formula; space group; system; theory; remark; energy of substitution [eV]
Mo₃ReS₄Se₄; P3m1; substitutional I impurity at the Se site (I_Se) (site 3 of 4), 1/12 substitution; TM; doubtful: it includes the strain energy of another functional's geometry; 1.61
VW; Pm-3m; Mo substituting for V, 1 in 16; DFT-r2SCAN; -; -0.13
Sr2Au4AgZn3; C222; Ni substituting for Zn (5-fold site), 1 in 9; DFT-HSE06; -; 0.93
AsCaPPd₂; I4mm; substitutional Si impurity at the As site (Si_As), 1/9 substitution; SevenNet-l3i5 (machine-learned potential); -; -0.24
γ-AlTi; -; substitutional Zr impurity at the Ti site (Zr_Ti), 1/16 substitution; DFT-PBEsol; -; 0.05
fergusonite LaNbO₄; -; substitutional As impurity at the Nb site (As_Nb), 1/4 substitution; r2SCAN+rVV10; -; 4.99
beta-ZrSi; Cmcm; Ge substituting for Si, 1 in 12; SevenNet-0 (machine-learned potential); -; 0.29
Y9In3N2; P-3m1; Cl substituting for N, 1 in 4; DFT-HSE06; -; 1.95
Co₃FeSc₄; I4/mmm; substitutional Rh impurity at the Co site (Rh_Co) (site 1 of 2), 1/12 substitution; DFT-PBEsol; -; -1.19
Ge₃Hf₅; P6₃/mcm; substitutional Ag impurity at the Hf site (Ag_Hf) (8-fold site), 1/20 substitution; PET-OMat-S (machine-learned potential); -; 1.72
Cu₃Sn; P6₃/mmc; substitutional Hf impurity at the Cu site (Hf_Cu), 1/18 substitution; DFT-HSE06; doubtful; 0.48
Ti5Co2; P-1; Ta substituting for Ti (12-fold site), 1 in 20; DFT-PBEsol; -; 0.51